Simulation summary

With PBE0-D3(BJ)//ωB97X-D3(BJ), we obtain for the gas-phase dissociative ionization e⁻ + SiFBr3 → SiFBr2⁺ + Br + 2 e⁻ (remark: not checked against measurements) a thermochemical threshold energy at 0 K of 11.85 eV.
Calculations on the gas-phase ion-pair formation e⁻ + SiMe3(iPr) → SiMe3⁻ + iPr⁺ + e⁻ with ωB97M-V//ωB97X-D3(BJ) (remark: not checked against measurements) yield a thermochemical threshold energy at 0 K of 10.00 eV.
Calculations on the reaction PCl2(NCO)(g) + e⁻ → PCl2(g) + NCO⁻(g) with ωB97M-V//ωB97X-D3(BJ) (remark: not checked against measurements) yield a thermochemical threshold energy at 0 K of 0.11 eV.
With r²SCAN-D4//ωB97X-D3(BJ), we obtain for the gas-phase ion-pair formation e⁻ + SnCl2(NMe2)2 → SnCl2(NMe2)⁻ + NMe2⁺ + e⁻ (remark: not checked against measurements; a ground state's spin is unsure; the ion is taken intact, though it has a lower isomer) a thermochemical threshold energy at 0 K of 7.44 eV.
With r²SCAN-D4//ωB97X-D3(BJ), we obtain for the reaction InI(g) + e⁻ → In⁺(g) + I⁻(g) + e⁻ (remark: not checked against measurements) a thermochemical threshold energy at 0 K of 6.17 eV.
With ωB97M-V//ωB97X-D3(BJ), we obtain for the gas-phase dissociative ionization e⁻ + HfF4(NHMe2) → HfF4 + HNMe2⁺ + 2 e⁻ (remark: not checked against measurements) a thermochemical threshold energy at 0 K of 9.41 eV.
With ωB97M-V//ωB97X-D3(BJ), we obtain for the gas-phase dissociative ionization e⁻ + CoBr(CO)3 → CoBr(CO)2⁺ + CO + 2 e⁻ (remark: not checked against measurements; far from the other functionals; a ground state's spin is unsure) a thermochemical threshold energy at 0 K of 9.26 eV.
Calculations on the formation of the Rh(CO)3⁺/H⁻ ion pair in electron collisions with free RhH(CO)3 molecules with B2GP-PLYP-D3(BJ)//ωB97X-D3(BJ) (remark: not checked against measurements) yield a thermochemical threshold energy at 0 K of 10.07 eV.
With ωB97M-V//ωB97X-D3(BJ), we obtain for the gas-phase ion-pair formation e⁻ + TiMeF2 → TiF2⁺ + CH3⁻ + e⁻ (remark: not checked against measurements) a thermochemical threshold energy at 0 K of 10.56 eV.
Calculations on the reaction Al(NH2)3(g) + e⁻ → Al(NH2)2⁻(g) + NH2(g) with r²SCAN-D4//ωB97X-D3(BJ) (remark: not checked against measurements) yield a thermochemical threshold energy at 0 K of 3.45 eV.
Calculations on the gas-phase dissociative electron attachment e⁻ + ZnEtCl → ZnEt + Cl⁻ with CCSD(T)//ωB97X-D3(BJ) (remark: not checked against measurements) yield a thermochemical threshold energy at 0 K of 1.17 eV.
With ωB97M-V//ωB97X-D3(BJ), we obtain for the C2H4⁺ + Pt(CO)2 + 2e⁻ fragmentation channel of gas-phase Pt(C2H4)(CO)2 under electron impact (remark: not checked against measurements) a thermochemical threshold energy at 0 K of 11.36 eV.
Calculations on the gas-phase dissociative ionization e⁻ + SiHF3 → SiHF2 + F⁺ + 2 e⁻ with PBE0-D3(BJ)//ωB97X-D3(BJ) (remark: not checked against measurements) yield a thermochemical threshold energy at 0 K of 24.15 eV.
With ωB97M-V//ωB97X-D3(BJ), we obtain for the process GeH3(CF3)(g) + e⁻ → GeH2(CF3)(g) + H⁺(g) + 2e⁻ (remark: not checked against measurements) a thermochemical threshold energy at 0 K of 17.04 eV.
Calculations on the gas-phase electron-impact dissociative ionization e + Sb(CF3)Cl2 → SbCl2⁺ + CF3 + 2e with PBE0-D3(BJ)//ωB97X-D3(BJ) (remark: not checked against measurements) yield a thermochemical threshold energy at 0 K of 10.47 eV.
With B2GP-PLYP-D3(BJ)//ωB97X-D3(BJ), we obtain for the gas-phase dissociative ionization e⁻ + GeCl3(Me-amd) → GeCl2(Me-amd)⁺ + Cl + 2 e⁻ (Me-amd: N,N'-dimethylacetamidinato) (remark: not checked against measurements) a thermochemical threshold energy at 0 K of 9.54 eV.
Calculations on the gas-phase ion-pair formation e⁻ + Ga(O)Me → GaO⁻ + CH3⁺ + e⁻ with CCSD(T)//ωB97X-D3(BJ) (remark: not checked against measurements) yield a thermochemical threshold energy at 0 K of 10.14 eV.
With PBE0-D3(BJ)//ωB97X-D3(BJ), we obtain for the gas-phase dissociative electron attachment e⁻ + Hf(tBu)(OMe)3 → Hf(tBu)(OMe)2 + OCH3⁻ (remark: not checked against measurements) a thermochemical threshold energy at 0 K of 3.76 eV.
With ωB97M-V//ωB97X-D3(BJ), we obtain for the gas-phase dissociative electron attachment e⁻ + Bi(vinyl) → Bi⁻ + C2H3 (remark: not checked against measurements) a thermochemical threshold energy at 0 K of 1.04 eV.
With r²SCAN-D4//ωB97X-D3(BJ), we obtain for the gas-phase dissociative ionization e⁻ + PtBr(CO) → Pt(CO) + Br⁺ + 2 e⁻ (remark: not checked against measurements) a thermochemical threshold energy at 0 K of 14.50 eV.
Calculations on the gas-phase dissociative ionization e⁻ + HfCp(NH2)2 → HfCp(NH2) + NH2⁺ + 2 e⁻ with ωB97M-V//ωB97X-D3(BJ) (remark: not checked against measurements; spin-contaminated) yield a thermochemical threshold energy at 0 K of 15.45 eV.
Calculations on the gas-phase dissociative electron attachment e⁻ + Co(CO)(NO)(PF3) → Co(NO)(PF3)⁻ + CO with ωB97M-V//ωB97X-D3(BJ) (remark: not checked against measurements; spin-contaminated) yield a thermochemical threshold energy at 0 K of -0.30 eV.
Calculations on the gas-phase dissociative electron attachment e⁻ + InMeBr → InMe + Br⁻ with r²SCAN-D4//ωB97X-D3(BJ) (remark: not checked against measurements) yield a thermochemical threshold energy at 0 K of -0.81 eV.
With r²SCAN-D4//ωB97X-D3(BJ), we obtain for the reaction Fe(CO)3(PH3)(g) + e⁻ → Fe(CO)3⁻(g) + PH3(g) (remark: not checked against measurements; a ground state's spin is unsure) a thermochemical threshold energy at 0 K of -0.59 eV.
Calculations on the gas-phase dissociative ionization e⁻ + BH2(OMe) → BH2 + OCH3⁺ (rearranged) + 2 e⁻ with CCSD(T)//ωB97X-D3(BJ) (remark: not checked against measurements) yield a thermochemical threshold energy at 0 K of 13.17 eV.
Calculations on gas-phase negative ion formation via e⁻ + SbClBr2 → SbClBr + Br⁻ with PBE0-D3(BJ)//ωB97X-D3(BJ) (remark: not checked against measurements) yield a thermochemical threshold energy at 0 K of -0.47 eV.
Calculations on the formation of the CF2⁺/Cl⁻ ion pair in electron collisions with free CF2Cl molecules with r²SCAN-D4//ωB97X-D3(BJ) (remark: not checked against measurements) yield a thermochemical threshold energy at 0 K of 9.91 eV.
Calculations on the gas-phase ion-pair formation e⁻ + InMe(PH3) → InMe⁻ + PH3⁺ + e⁻ with CCSD(T)//ωB97X-D3(BJ) (remark: not checked against measurements) yield a thermochemical threshold energy at 0 K of 9.78 eV.
Calculations on the gas-phase dissociative ionization e⁻ + ZnEt2(NHMe2) → ZnEt2 + HNMe2⁺ + 2 e⁻ with ωB97M-V//ωB97X-D3(BJ) (remark: not checked against measurements) yield a thermochemical threshold energy at 0 K of 8.64 eV.
With PBE0-D3(BJ)//ωB97X-D3(BJ), we obtain for the reaction CoF4(g) + e⁻ → CoF3⁺(g) + F(g) + 2e⁻ (remark: not checked against measurements; a ground state's spin is unsure) a thermochemical threshold energy at 0 K of 14.75 eV.
Calculations on dissociative attachment (e + Sn(SiH3) → SiH3⁻ + Sn, gas phase) with ωB97M-V//ωB97X-D3(BJ) (remark: not checked against measurements; an atom's spin-orbit lowering may be too small) yield a thermochemical threshold energy at 0 K of 0.73 eV.
With r²SCAN-D4//ωB97X-D3(BJ), we obtain for the gas-phase dissociative ionization e⁻ + ZrCpCl → ZrCp + Cl⁺ + 2 e⁻ (remark: not checked against measurements; a ground state's spin is unsure) a thermochemical threshold energy at 0 K of 18.57 eV.